Simulation summary

- low-density non-crystalline InGaZnO₄ (mass density 5.53 g/cm³), In atom (bonded to 5 O; to 6 O without the defect; 2.45 Å from the defect) at an O vacancy holding one H (charge +1; as H on metal; the missing O was bonded to 3 In and 1 Zn; nearest metals In at 1.8 Å, In at 2.5 Å, In at 2.8 Å, In at 2.9 Å and Zn at 3.0 Å): DFT-r2SCAN (remark: not checked against measurements; a learned potential made the glass; without the cell's charged background, about 0.2 eV higher per unit of positive charge; with the core hole its sign may differ) initial-state In 1s binding energy relative to the average for indium in the defect-free film -0.08 eV, initial-state chemical shift of the In 1s XPS binding energy from the same atom's defect-free value 0.29 eV